According to r²SCANh, LiMg23MnMo7N32 (space group Cm) has a heat of formation of -0.9 eV/atom. At the r²SCAN level, Tb6Zr6N11 (space group C2/m) shows a heat of formation of -1.9 eV/atom. According to r²SCAN, ThRu2Si2 (space group Fddd) has a heat of formation of -0.9 eV/atom. According to r²SCAN, Zr7VNi8As8 (space group Pm) has a heat of formation of -0.9 eV/atom. According to r²SCAN, CsSc3Hf2N6 (space group P-3m1) has a heat of formation of -1.8 eV/atom. At the PBEsol level, Ni3Si2 (space group Pnma) shows a heat of formation of -0.6 eV/atom. In the lab, Ni3Si2 (orthorhombic, Cmc21) shows a formation enthalpy of -224 kJ/mol (298 K). According to r²SCAN, Tl2Ca2HfTa2O10 (space group P2_1/c) has a heat of formation of -3.0 eV/atom. At the r²SCANh level, Cu16PdIn8Al8S31 (space group P1) shows a heat of formation of -0.8 eV/atom. According to r²SCAN, Co4NbNTe4 (space group I4/m) has a heat of formation of -0.1 eV/atom. According to HSE06, ThOTe (space group P4/nmm) has a heat of formation of -2.8 eV/atom. At the r²SCAN level, Hf3CoSi3 (space group Cmcm) shows a heat of formation of -0.8 eV/atom. At the r²SCAN level, LiY4GaSi2 (space group I4/mcm) shows a heat of formation of -0.7 eV/atom.